Computed values

rev-vdW-DF2 predicts that the (100) surface plane of InRh3 (space group I4/mmm, no. 139) (7.9 Å thick film) has a DOS within ~0.2 eV of EF of 1.256 states/eV per atom.